Computed values

Si₀.₅Ge₀.₅(100)-2×1 with 1 ML of Cl (one on every dimer atom), C atom (in C2H5; bonded to 2 H and C, and to Si of the surface) of reacted AlEt3 (split into C4H10AlCl (with Cl from the slab, with no bond to the surface) and C2H5 (on Si)), 0.82 nm⁻² coverage
functional: HSE06 ΔSCF on r2SCAN+rVV10 geometries
remark: its lab check passed, but had no case like this; one random arrangement of the alloy; other products may be lower
C 1s binding energy (referenced to the vacuum level of the adsorbate-free surface, calibrated to one measured line): 289.35 eV

single Co adatom on fcc Co(111)
functional: RPBE
remark: the same calculation in r2SCAN+rVV10 missed its lab check on barriers
Ea for hopping along the fast-diffusion direction: 0.128 eV

otherwise H-covered Si(001)-2×1, band of the bend of SiH bonded to three Si (2 modes per cell) beside the reacting site before the step H2O(g) → OH* + H* (at the two atoms of one dimer (bare Si and bare Ge)), 2.4 nm² cell
functional: r2SCAN+rVV10
harmonic freq. (intensity-weighted avg.): 621 cm-1
harmonic vibrational frequency upon H-to-D isotopic substitution: 460 cm-1

α-Al₂O₃ (surface orientation (11̄02), no adsorbates), ordered monolayer of the thiol C10H5F17S (R-SH → RS* + H*, R = 1H,1H,2H,2H-perfluorodecyl, H* on a surface anion)
functional: optB88-vdW on rev-vdW-DF2 geometries
remark: this kind of calculation missed its lab check
surface coverage that minimizes the energy per molecule (out of 2.05, 2.74 and 3.08): 2.05 molecules/nm²

monoclinic gallium oxide, (Fe_{Ga}–S_{O}) defect complex, charge 0, spin 5/2, on the O site with 3 Ga at a mean 1.91 Å and the Ga site with 6 O at a mean 2.00 Å, about C1 symmetry, nucleus: Fe with 5 O at 1.94 to 2.15 Å and 1 S at 2.31 Å, part of the defect and with the most spin
functional: r2SCAN on HSE06 geometries
site spin magnetisation (Voronoi-cell integration): 4.130 electrons

a shorted capacitor of polar (Pca21) Hf0.5Zr0.5O2 (111) between Pt(111) electrodes, 6 cation planes thick, ordered alloy, fcc Pt strained to fit the film, abrupt single-domain model, polarization counted from cubic fluorite, with 1 O removed for each outermost cation at its top interface, polarized toward the top interface
functional: RPBE on r2SCAN+rVV10 geometries
remark: the same calculation in HSE06 missed its lab check; an electrode reconstructed; the film became polar in the plane at an interface
electron SBH at the interface on the tail side of the polarization vector: 1.96 eV
Φn (P pointing toward the interface): 1.09 eV
p-type SBH (polarization away from the interface): 2.14 eV
p-type Schottky barrier with polarisation pointing towards the interface: 3.01 eV

t-HfO₂ (101) slab in vacuum (P42/nmc, 6 cation layers), indexed on a 3.6 × 3.6 × 5.2 Å cell, with 2 H2O taken up on each face, doped with 1 Ti for Hf per 45 Å² cell, dopants in the middle layers
functional: PBEsol on r2SCAN+rVV10 geometries
remark: not checked against measurements; sensitive to the arrangement of H; its sign can depend on which middle layer the dopants took
doping-induced change in the vacuum-level step (face with the higher undoped vacuum level minus face with the lower): -0.32 eV

gas-phase reaction As(iPr)3 → AsH(iPr)2 + propene
functional: PBE0-D3(BJ)
transition-state imaginary wavenumber (magnitude): 826 cm-1
d(C-H) of the breaking bond in the transition state: 1.314 Å
d(As-C) of the breaking bond in the transition state: 2.756 Å
forming As-H bond length in the transition state: 1.842 Å